First-principles data

Al$_3$PdSr$_2$ (space group P$\bar{6}$m2) | vdW-DF2 | enthalpy of formation: -0.59 eV/atom
hexagonal HfB$_2$, +2.25% biaxial strain in the (10-10) plane | DFT (PBEsol) (remark: without LO-TO splitting) | highest optical phonon frequency at Γ: 833 cm-1